- Zn(0001) on YF3(010) (β-YF3 structure): r2SCAN+rVV10 (remark: this method failed a lab check: a work of adhesion's change between two substrates) interfacial work of separation 0.31 J m⁻², adhesion energy W_ad (capped at twice the metal's surface energy) 0.31 J m⁻², contact angle θ 117 degrees
- crystalline MoW gate electrode on a-Al₂O₃, interfacial oxygen 4.5 nm⁻²: r²SCAN (remark: a learned potential made the glass; this method failed its lab check) effective work function (EWF) 4.471 eV
- crystalline IrNb gate electrode on a-HfO₂, interfacial oxygen 7 nm⁻²: r²SCAN (remark: a learned potential made the glass; this method failed its lab check) effective work function (EWF) 4.627 eV
- Cu(111)/Cu₂O(111) stack: r2SCAN+rVV10 (remark: this method failed a lab check: a work of adhesion's change between two substrates) interfacial work of separation 2.01 J m⁻², adhesion energy W_ad (capped at twice the metal's surface energy) 2.01 J m⁻², contact angle θ 85 degrees
- TiAl₂ on top of Ge(001): r2SCAN with HSE06 band edges (remark: this method failed its lab check) n-SBH 0.31 eV, p-SBH 0.34 eV
- cubic AgCl(110)/cubic K₂SiF₆(110): r2SCAN+rVV10 with HSE06 band edges valence-band edge of the film above that of the substrate 4.78 eV, conduction-band edge of the film above that of the substrate -3.06 eV
- ErZn₁₂ on top of AlGaN₂(0001): r²SCAN interfacial energy 1.44 J m⁻²
- Fd-3m MgAl2O4(100) on Pnma SrRuO3(010): r2SCAN+rVV10 (remark: this method missed its lab check) out-of-plane static permittivity of the film's bulk crystal 7.88, bulk ε_∞ of the film material along the surface normal 2.94